Computed values

formula, case, theory, product-state bond length of the newly formed Ge–Si bond [Å], product-state bond length of the newly formed H–Si bond [Å]
"hydrogen-passivated (2×1) reconstruction of the silicon (001) surface, outside the reaction site", "reaction GeH3SiH3(g) → GeH2SiH3* + H* (dissociative adsorption) at neighbouring atoms of two dimers in one row (bare Si and bare Si), 2.36 nm² cell", r2SCAN+rVV10, 2.39, 1.49